Simulation summary

With HSE06 (partly with r2SCAN force constants) + T-matrix and Boltzmann transport, we obtain for a Fe atom occupying a Si lattice site in 3C-SiC (space group F-43m) (charge state +1, 1 unpaired electron, free-carrier scattering neglected, defect concentration 1 × 10²⁰ cm⁻³) (remark: the same calculation in r2SCAN missed its lab check on dopants that give free carriers; leaves out scattering by the defect's spin or reorientation; from a small supercell, whose images affect the defect strongly) a mean phonon-defect scattering rate from the mass change alone (2 THz) of 0.070 ns⁻¹, a mean phonon-defect scattering rate from the mass change alone (3 THz) of 0.42 ns⁻¹, a mean phonon-defect scattering rate from the mass change alone (4 THz) of 1.7 ns⁻¹, a mean phonon-defect scattering rate from the mass change alone (6 THz) of 21 ns⁻¹, a mean phonon-defect scattering rate from the mass change alone (8 THz) of 96 ns⁻¹ and a mean phonon-defect scattering rate from the mass change alone (12 THz) of 41 ns⁻¹.